Calculated properties

r2SCAN meta-GGA predicts that Zr4S5Se3 (P3m1, No. 156) has an average electron effective mass of 0.54 m0.

PBEsol+D3 gives a 2D sheet of GeSnI4 an average electron effective mass of 0.26 m0.

DFT (PBEsol) gives Zn3SeTe2 (P3m1, No. 156) ((0001) biaxial strain, ε∥ = +2%, ε⊥ = 0) an average electron effective mass of 0.08 m0.

DFT (PBEsol) gives GeTi2O6 (C2, No. 5) (remark: doubtful) an average electron effective mass of 1.66 m0.

TPSS predicts that GaBN2 (Pmm2, No. 25) has an average electron effective mass of 0.45 m0.

DFT (PBE) predicts that Sr2HfTiO6 (P4/mmm, No. 123) (under 5 GPa pressure) has an average electron effective mass of 0.66 m0.

r2SCAN meta-GGA predicts that Ag2Se (silver selenide) (Pn-3m, No. 224) has an average electron effective mass of 0.28 m0. Measurements on Ag2Se (P212121) find an electron mass of 0.12 m_e.

r2SCAN meta-GGA predicts that KO3Cl (Pnma, No. 62) (under +4.5% shear between [001] and [100]) (remark: doubtful) has an average electron effective mass of 3.61 m0.

r2SCAN meta-GGA gives InGa4P5 (I-4m2, No. 119) an average electron effective mass of 0.25 m0.

DFT (PBEsol) gives CaCo2HfO6 (R32, No. 155) (remark: doubtful: the gap is so narrow that the bands may be inverted) an average electron effective mass of 3.20 m0.

PBEsol+D3 gives Sb4S3Se3 (Pmc21) an average electron effective mass of 0.40 m0.

DFT-LDA gives ZrTi3O8 (C222) (-3% uniaxial strain along [001]) an average electron effective mass of 0.62 m0.

DFT (PBE) predicts that thortveitite-type yttrium pyrosilicate has an average electron effective mass of 0.52 m0.

DFT (PBEsol) gives Ag2PbGeSe4 (I-4, No. 82) an average electron effective mass of 0.40 m0.

DFT (PBEsol) predicts that AgBF4 (silver(I) tetrafluoroborate) (Cmcm, No. 63) has an average electron effective mass of 0.63 m0.

rev-vdW-DF2 gives Ge2SSe (Pmn21) an average electron effective mass of 0.27 m0.

DFT (PBEsol) gives marcasite-type osmium diantimonide (+2% [100] uniaxial strain) (remark: doubtful: the gap is so narrow that the bands may be inverted) an average electron effective mass of 0.61 m0.

DFT-LDA predicts that MgZnSi2N4 (Pc) has an average electron effective mass of 0.35 m0.

LDA+U predicts that Ge3SnO8 (C2/m, No. 12) has an average electron effective mass of 0.20 m0.

r²SCAN+D3(BJ)-ATM predicts that In5ScN6 (P31m) has an average electron effective mass of 0.15 m0.

DFT (PBE) gives monoclinic hafnia (P2_1/c, No. 14) ((010) biaxial strain, ε∥ = -4.5%, ε⊥ = 0) an average electron effective mass of 1.19 m0.

PBE+D2 gives wurtzite aluminum nitride (P6_3mc, No. 186) (+2% strain along [0001], no Poisson relaxation) an average electron effective mass of 0.29 m0.

DFT-LDA predicts that YGaAlN3 (P3m1) has an average electron effective mass of 0.23 m0.

DFT-LDA gives CsAsF6 (R-3) (on the lattice of CsSbF6) an average electron effective mass of 0.85 m0.

PBE+D3(BJ) predicts that AuGaCl4 (C2/m) (at 2 GPa) (remark: doubtful) has an average electron effective mass of 0.54 m0.

GLLB-SC gives Hf2Si3C5 (P3m1, No. 156) an average electron effective mass of 0.85 m0.

r²SCAN+D3(BJ) gives Ba2PbO4 (Pbam) (on the lattice of Sr2PbO4) an average electron effective mass of 0.48 m0.

rVV10 gives BN (Fmm2) (-2.4% uniaxial strain along [100]) an average electron effective mass of 0.47 m0.

PBE+D3 gives Cs2O (caesium oxide) (R-3m, No. 166) (under +1.5% shear between [0001] and [1-100]) (remark: doubtful: it relaxed to a cell whose proportions differ from the given one's by over 8%) an average electron effective mass of 0.34 m0.

DFT (PBE) gives InGaAl4N6 (Cm, No. 8) (biaxially strained by -1% in the (010) plane) an average electron effective mass of 0.25 m0.

DFT (PBE) predicts that InGa3Al2N6 (Cm, No. 8) (biaxially strained by -0.75% in the (001) plane) has an average electron effective mass of 0.19 m0.

PBE+D3(BJ) gives AlGa3B4N4P4 (P-6m2) (remark: doubtful: the gap is so narrow that the bands may be inverted) an average electron effective mass of 0.11 m0.